With PBEsol, we obtain for GeSiC [P3m1, trigonal] a lowest Γ-point phonon frequency excluding acoustic modes (imaginary reported as negative) of 81.94 cm-1. With SCAN+rVV10, we obtain for RuCuAg2 [P4mm, tetragonal] a N(E) within ~0.2 eV of E_F of 0.898 states/eV per atom and an average Fermi velocity of 3.612 10⁵ m/s. With PET-MAD-S 1.6 (machine-learned potential), we obtain for Hg4S3Se [I4/mmm, tetragonal] a lowest Γ-point phonon frequency excluding acoustic modes (imaginary reported as negative) of 40.04 cm-1. Calculations on L10 PdPt [P4/mmm, tetragonal] with AM05 yield a formation energy from the elements of 0.0 eV atom⁻¹. Calculations on Mg2Sb2Se3SI2 [Cm] with r²SCAN yield a volume of 28 Å³/atom. Calculations on Cd2RbBO3Cl2 [R32, rhombohedral] with HSE06 yield a theoretical density of 3.139 g cm⁻³, a mean distance to the closest neighbouring atom of 2.014 Å, a lattice parameter a of 5.242 Å, a c-axis lattice parameter of 29.34 Å and a mean bond length at the Cd site for 3-fold coordination of 2.171 Å. Calculations on FrCsKLaI6 [F-43m] with HSE06 yield a formation energy from the elements of -1.8 eV atom⁻¹. Calculations on ZnMg2O3 [Immm, orthorhombic] (+1.2% shear strain between [010] and [100]) with PBEsol yield a lowest Γ-point phonon frequency excluding acoustic modes (imaginary reported as negative) of 159.1 cm-1, an average κ_L at 300 K of 16.32 W/(m K) and an orientation-averaged phonon thermal conductivity at 300 K for isotopically pure material of 16.72 W/(m K). Calculations on CdMg3O4 [Pmmm, orthorhombic] (+0.75% uniaxial strain along [100]) with r²SCAN yield a static dielectric constant κ of 17. Calculations on VGe2 [I4/mmm] with HISS yield a N(E) within ~0.2 eV of E_F of 0.301 states/eV per atom and an average Fermi velocity of 6.970 10⁵ m/s. Calculations on TaYO4 [P4/nbm, tetragonal] with EV93 yield an electron band mass of 3.13 m₀. With PBEsol, we obtain for KO [P-62m, hexagonal] a lowest Γ-point phonon frequency excluding acoustic modes (imaginary reported as negative) of 104.0 cm-1.